ordered Ba₀.₅Sr₀.₅Ga₂Te₄ (space group #21) by vdW-DF3-opt2 → computed electronic band gap 0.16 eV
ordered Sc₂Te₀.₇₅Se₀.₂₅ (space group #38) by r2SCAN → computed electronic band gap 0.00 eV
HfAuIn (112̄0) surface (space group #187), 4.7 Å film by HSE06 → computed electronic band gap 0.00 eV
Sr2PdAg (space group Fm-3m), (110) surface, 7.9 Å film by HISS → computed electronic band gap 0.00 eV